Calculated properties

alpha-NaVO3 / DFT-r2SCAN / elongation of the equilibrium shape: 1.78 / flatness of the equilibrium shape: 1.06 / share of the equilibrium shape on its main form of face: 59 % / mean surface energy of the equilibrium shape: 0.42 J/m² / formation energy of a 5 nm particle: -2.450 eV per atom / sphericity of the equilibrium shape: 0.845
β-ZrSi (Cmcm, orthorhombic) / DFT-r2SCAN / elongation of the equilibrium shape: 1.22 / flatness of the equilibrium shape: 1.011 / share of the equilibrium shape on its main form of face: 72 % / mean surface energy of the equilibrium shape: 1.73 J/m² / formation energy of a 5 nm particle: -0.724 eV per atom / sphericity of the equilibrium shape: 0.89
Sr5CaO6 (C2/m, monoclinic) / DFT-r2SCAN / elongation of the equilibrium shape: 1 / flatness of the equilibrium shape: 1.001 / share of the equilibrium shape on its main form of face: 67 % / mean surface energy of the equilibrium shape: 0.63 J/m² / formation energy of a 5 nm particle: -2.911 eV per atom / sphericity of the equilibrium shape: 0.81
PrScSi (I4/mmm, tetragonal) / r²SCAN+rVV10 / elongation of the equilibrium shape: 1 / flatness of the equilibrium shape: 1.42 / share of the equilibrium shape on its main form of face: 40 % / mean surface energy of the equilibrium shape: 1.20 J/m² / formation energy of a 5 nm particle: -0.468 eV per atom / sphericity of the equilibrium shape: 0.91
Bi4InSe7 (P-3m1, trigonal) / r²SCAN+rVV10 / elongation of the equilibrium shape: 1 / flatness of the equilibrium shape: 2.52 / share of the equilibrium shape on its main form of face: 45 % / mean surface energy of the equilibrium shape: 0.28 J/m² / formation energy of a 5 nm particle: -0.365 eV per atom / sphericity of the equilibrium shape: 0.80
TaW (Cmmm, orthorhombic) / DFT-r2SCAN / elongation of the equilibrium shape: 1.02 / flatness of the equilibrium shape: 1.018 / mean surface energy of the equilibrium shape: 3.11 J/m² / formation energy of a 5 nm particle: 0.354 eV per atom / sphericity of the equilibrium shape: 0.94
LiLa2Ge3 (Fmmm) / r²SCAN+rVV10 (remark: with most of the surface rearranged) / elongation of the equilibrium shape: 1.21 / flatness of the equilibrium shape: 1.028 / share of the equilibrium shape on its main form of face: 39 % / mean surface energy of the equilibrium shape: 1.03 J/m² / formation energy of a 5 nm particle: -0.664 eV per atom / sphericity of the equilibrium shape: 0.95
CuSbS (Pnma, orthorhombic) / r²SCAN+rVV10 / elongation of the equilibrium shape: 1.08 / flatness of the equilibrium shape: 1.099 / share of the equilibrium shape on its main form of face: 18 % / mean surface energy of the equilibrium shape: 0.51 J/m² / formation energy of a 5 nm particle: -0.102 eV per atom / sphericity of the equilibrium shape: 0.96